vdW-DF run on Sn2Ge6SeTe7 (P1), neutral Ge vacancy (site 3 of 6), 32-atom cell, from the pure elements (remark: doubtful: it includes the strain energy of another functional's geometry) finished: defect formation energy = -0.19 eV